Calculated properties

PBEsol run on Si: the Si(001) surface with 2 Ge and 3 H added, structure 9bc0ac finished: energy change from the start = -1.04 eV